Calculated properties

compound & case & method & remark & Arrhenius activation energy of molecular desorption (250 °C) [eV] & log10 of the rate constant of molecular desorption in s⁻¹ (150 °C) & log10 of the rate constant of molecular desorption in s⁻¹ (250 °C) & log10 of the rate constant of molecular desorption in s⁻¹ (350 °C) & log10 of the rate constant of molecular desorption in s⁻¹ (450 °C) \\
\hline
methylated amorphous SiO2 (a model of SiOCH), with 2.8 Si-CH3 and 1.4 OH per nm² & trichloro(propyl)silane adsorbed, 1.45 nm² cell & transition-state theory on ωB97M-V//r2SCAN+rVV10 & not checked against measurements; one patch of a glass that a learned potential made; the slab may have a lower form & 0.60 & 10.3 & 11.6 & 12.5 & 13.2 \\